DFT results

transition-state theory on r2SCAN+rVV10 with PBEsol's prefactor predicts that Ru adatom (single) on Ru(0001), top layer Ru_3Al in composition (remark: not checked against measurements; functionals disagree on its spin; the slab's magnetism may be an artefact; the added element's arrangement is assumed) has a rate per path of hopping in the easiest direction (25 °C) of 240 s⁻¹, a rate per path of hopping in the easiest direction (100 °C) of 26000 s⁻¹, a rate per path of hopping in the easiest direction (250 °C) of 5.5e+06 s⁻¹ and a rate per path of hopping in the easiest direction (400 °C) of 1.1e+08 s⁻¹.
PBEsol ΔSCF on r2SCAN+rVV10 geometries gives a C atom (bonded to H, N and C; one of 2 alike) of intact adsorbed pyridine on O-covered Mo(110) (0.50 ML, threefold sites, 2×1) (coverage 0.89 per nm²) (remark: not checked against measurements) a core-level C 1s binding-energy shift (relative to C bonded to H, N and C in gaseous pyridine, after adding the adsorbate-free surface's work function) of -1.13 eV.
hybrid DFT (HSE06) gives Er-doped wurtzite GaN with Er on 25% of cation sites (stress-free, one quasi-random Ga36Er12N48 cell) (remark: not checked against measurements) a longitudinal sound speed along c at open circuit of 6.24 km/s.
r2SCAN+rVV10 gives Be-doped wurtzite ZnO with Be on 41.7% of cation sites (stress-free, one quasi-random Zn28Be20O48 cell) a mean Born effective charge of Zn (perpendicular to c) of 2.00 e, a mean Born effective charge of Zn (along c) of 2.09 e, a mean Born effective charge of Be (perpendicular to c) of 1.92 e, a mean Born effective charge of Be (along c) of 1.95 e, a mean Born effective charge of O (perpendicular to c) of -1.97 e and a mean Born effective charge of O (along c) of -2.03 e.